First-principles data

a shorted capacitor of tetragonal (P42/nmc) ZrO2 (100) between Ru(0001) electrodes, 8 cation planes thick, clamped to the polar phase's lattice, pseudocubic indices, fourfold axis in the plane along the polar phase's long axis, hcp Ru strained to fit the film, abrupt single-domain model by TASK on r²SCAN+rVV10 geometries (remark: not checked against measurements; the electrode is strained by up to 5.5%; the film's middle turned polar) => out-of-plane electric field in the film (magnitude) 1.5 MV/cm
a shorted capacitor of tetragonal (P4mm) PbZr0.5Ti0.5O3 (001) between SrO-ended SrVO3(001) electrodes, 17 cation planes thick, ending in (Zr,Ti)O2, ordered alloy, cubic perovskite SrVO3 strained to fit the film, abrupt single-domain model by r²SCAN+rVV10 (remark: not checked against measurements; sensitive to spin; carriers spilled into the film in r2SCAN+rVV10, so barriers and fields reflect a pinned band edge, not the interface) => out-of-plane electric field in the film (negative if it opposes the polarization) -5.9 MV/cm
a shorted capacitor of polar (Pca21) Hf0.5Zr0.5O2 (001) between N-ended TiN(111) electrodes, 8 cation planes thick, ordered alloy, rock-salt TiN strained to fit the film, abrupt single-domain model, polarization counted from cubic fluorite, with 1 O added for each outermost cation at its top interface, polarized away from the top interface by TASK on r²SCAN+rVV10 geometries (remark: not checked against measurements; an electrode reconstructed; sensitive to spin) => out-of-plane electric field in the film (negative if it opposes the polarization) 3.5 MV/cm
short-circuited W(110)/ZrO2(001)/W(110) capacitor with a polar Pca2_1 film, 8 cation planes thick, bcc W strained to fit the film, abrupt single-domain model, polarization counted from cubic fluorite, with 1/2 H added for each outermost cation at its top interface, polarized away from the top interface by LDA on r²SCAN+rVV10 geometries (remark: not checked against measurements) => out-of-plane electric field in the film (negative if it opposes the polarization) 1.8 MV/cm